DFT results

* ordered K₀.₂₅Na₀.₇₅NbO₃ in Im-3m, No. 229: hybrid DFT (HSE06) volume 12.3 A^3/atom
* Ra2GeO4 in I4/mmm: PET-MAD-S 1.6 (machine-learned potential) volume 16.0 A^3/atom